Relaxed structures from a DFT study of the recoil ejection of F from the surface of Si(110), with one H on each top Si atom, then modified (H replaced by F: 4.8 per nm²)

They can include metastable forms, forms that only their symmetry keeps from distorting, and reference structures, such as a clean host or a free molecule. Many lattices were held, and may come from another functional. Learned potentials proposed many of the starting structures, and made any amorphous part.

A slab (6 F, 18 H and 60 Si atoms), relaxed in r2SCAN with the first 24 atoms held:
84
Lattice="11.531 0 0 0 10.8715 0 0 0 24.2" pbc="T T F"
H 0 0.874 2
H 3.844 0.874 2
H 7.687 0.874 2
H 1.922 3.203 2
H 5.766 3.203 2
H 9.609 3.203 2
H 0 6.309 2
H 3.844 6.309 2
H 7.687 6.309 2
H 1.922 8.639 2
H 5.766 8.639 2
H 9.609 8.639 2
Si 0 0 3.214
Si 3.844 0 3.214
Si 7.687 0 3.214
Si 1.922 4.077 3.214
Si 5.766 4.077 3.214
Si 9.609 4.077 3.214
Si 0 5.436 3.214
Si 3.844 5.436 3.214
Si 7.687 5.436 3.214
Si 1.922 9.513 3.214
Si 5.766 9.513 3.214
Si 9.609 9.513 3.214
Si 0 1.357 5.128
Si 3.844 1.358 5.127
Si 7.688 1.357 5.127
Si 1.922 2.715 5.128
Si 5.766 2.716 5.128
Si 9.61 2.715 5.128
Si 0 6.792 5.128
Si 3.844 6.793 5.127
Si 7.688 6.793 5.127
Si 1.922 8.151 5.128
Si 5.766 8.152 5.128
Si 9.61 8.151 5.128
Si 1.922 4.073 7.05
Si 5.766 4.074 7.049
Si 0 5.432 7.044
Si 3.843 5.43 7.041
Si 7.689 5.43 7.042
Si 1.922 9.509 7.05
Si 5.766 9.51 7.049
Si 0 10.867 7.044
Si 3.843 10.865 7.041
Si 7.689 10.865 7.042
Si 9.61 4.073 7.05
Si 9.61 9.508 7.05
Si 0.002 1.359 8.963
Si 3.844 1.356 8.959
Si 7.689 1.356 8.96
Si 1.926 2.725 8.978
Si 5.766 2.717 8.969
Si 9.609 2.724 8.977
Si 0.002 6.795 8.963
Si 3.844 6.791 8.959
Si 7.689 6.792 8.96
Si 1.926 8.16 8.978
Si 5.766 8.153 8.969
Si 9.609 8.16 8.977
Si 1.927 4.082 10.911
Si 5.767 4.067 10.899
Si 9.606 4.082 10.91
Si 0.001 5.42 10.868
Si 3.855 5.42 10.865
Si 7.678 5.421 10.867
Si 1.927 9.517 10.911
Si 5.767 9.503 10.899
Si 9.606 9.518 10.91
Si 0.001 10.856 10.868
Si 3.855 10.855 10.865
Si 7.678 10.857 10.867
F 3.893 0.981 12.147
H 1.923 3.196 12.108
H 5.767 3.197 12.107
H 9.61 3.197 12.108
F 3.893 6.417 12.147
H 1.923 8.632 12.108
H 5.767 8.633 12.107
H 9.61 8.633 12.108
F 0.002 0.98 12.152
F 7.639 0.979 12.151
F 0.002 6.416 12.152
F 7.639 6.415 12.151
